Simulation summary

missing O atom near the interface of amorphous ZrO$_2$ with amorphous Al$_2$O$_3$, layer: amorphous ZrO$_2$, distance from interface 2: 3.1 Å, bonded atoms: 2 Zr
functional: HISS
remark: one site in one model; shallow levels aren't counted; a lower structure may be missing
stable charge state at the VBM of amorphous ZrO$_2$: 2 e
q(E$_F$ = E$_{CBM}$), a-ZrO$_2$: 0.00 e